r2SCAN gives Li4Ba3N (P63/m) a density of 2.65 g/cm³, a cohesive energy of 2.31 eV/atom and a states at Fermi level of 0.638 per eV per atom. PBE gives Pb2Hf5O12 (C2) a density of 8.71 g/cm³, an energy above competing phases of 46 meV/atom and a cohesive energy of 6.89 eV/atom. r2SCAN predicts that NaYHg4O4 (C2/m) has a density of 9.20 g/cm³, an energy above competing phases of 12 meV/atom and a cohesive energy of 3.24 eV/atom. PBE gives La3CrAs5 (P63/mcm) a density of 6.76 g/cm³, an energy above competing phases of 51 meV/atom, a cohesive energy of 4.56 eV/atom and a states at Fermi level of 0.35 per eV per atom. r2SCAN+rVV10 predicts that Cs2FeSbSe5 (C2/m) has a density of 4.39 g/cm³, an energy above competing phases of 82 meV/atom and a cohesive energy of 3.27 eV/atom. r2SCAN gives BaThI6 (C2) a density of 4.34 g/cm³, an energy above competing phases of 32 meV/atom and a cohesive energy of 3.58 eV/atom. r2SCAN gives Ca6Ni16P7 (Fm-3m) a density of 6.07 g/cm³, an energy above competing phases of 197 meV/atom, a cohesive energy of 4.33 eV/atom and a states at Fermi level of 0.60 per eV per atom. r2SCAN gives Na2SnS3 (Cc) a density of 2.69 g/cm³ and a cohesive energy of 3.35 eV/atom. When Na2SnS3 (α (low-temperature), monoclinic, C2/c) is measured, the density is 3.39 g/cm³ (experimental density). r2SCAN+rVV10 predicts that (NH4)2S4 (I-42d) has a density of 1.47 g/cm³, an energy above competing phases of 7 meV/atom and a cohesive energy of 3.19 eV/atom. r2SCAN+U gives CrTiF7 (Imma) a density of 3.05 g/cm³ and an energy above competing phases of 35 meV/atom. r2SCAN predicts that antipovite (Cu5O2(PO4)2) has a density of 4.63 g/cm³, an energy above competing phases of 3 meV/atom and a cohesive energy of 4.66 eV/atom. r2SCAN+rVV10 gives Li10Co5I24 (P-1) a density of 4.91 g/cm³, an energy above competing phases of 67 meV/atom and a cohesive energy of 2.68 eV/atom. r2SCAN+rVV10 predicts that Nb9O18I10 (P-1) has a density of 5.13 g/cm³, an energy above competing phases of 11 meV/atom and a cohesive energy of 5.59 eV/atom. r2SCAN gives K3Sc(O2)3 (R-3c) a density of 2.41 g/cm³, an energy above competing phases of 215 meV/atom and a cohesive energy of 3.92 eV/atom. r2SCAN+D4 predicts that Ge2Sb2Te3Se2 (P-3m1) has a density of 6.14 g/cm³. r2SCAN predicts that MgAgPb (F-43m) has a density of 7.73 g/cm³, an energy above competing phases of 74 meV/atom, a cohesive energy of 2.53 eV/atom and a states at Fermi level of 0.33 per eV per atom. r2SCAN+rVV10 gives Si(OH)4 (I-4) a density of 1.81 g/cm³ and a cohesive energy of 4.52 eV/atom. r2SCAN+rVV10 predicts that Ac2MgZn3Ge4 (P-4m2) has a density of 7.50 g/cm³, a cohesive energy of 3.61 eV/atom and a states at Fermi level of 0.347 per eV per atom. r2SCAN predicts that YAgAl (Imm2) has a density of 5.76 g/cm³, an energy above competing phases of -22 meV/atom, a cohesive energy of 4.00 eV/atom and a states at Fermi level of 0.46 per eV per atom. r2SCAN+rVV10 predicts that palladium selenite (P21/m) has a density of 5.16 g/cm³, an energy above competing phases of 5 meV/atom and a cohesive energy of 3.84 eV/atom. r2SCAN gives SrLaAl4 (F-43m) a density of 4.05 g/cm³, an energy above competing phases of 19 meV/atom, a cohesive energy of 3.75 eV/atom and a states at Fermi level of 0.52 per eV per atom. r2SCAN gives Sr2LaInS4 (P4/nmm) a density of 4.33 g/cm³, an energy above competing phases of 142 meV/atom, a cohesive energy of 4.69 eV/atom and a states at Fermi level of 0.27 per eV per atom. r2SCAN predicts that Co2Rh4ZnGa (R-3m) has a density of 10.56 g/cm³, an energy above competing phases of 73 meV/atom, a cohesive energy of 4.71 eV/atom and a states at Fermi level of 1.06 per eV per atom. r2SCAN gives BaAg2Pb2 (I4/mmm) a density of 8.78 g/cm³, an energy above competing phases of 53 meV/atom, a cohesive energy of 3.02 eV/atom and a states at Fermi level of 0.36 per eV per atom.